Computed values

Ba4P2O (Pbca) was studied in HSE06, where its calculated minimum vertical gap between the valence and conduction bands equals 1.72 eV.

Within HSE06, HgAg2GeSe2S2 (No. 5) is found to have a calculated minimum vertical gap between the valence and conduction bands of 0.90 eV, a density of 5.92 g cm⁻³ and a formation energy with respect to competing phases of 12 meV atom⁻¹.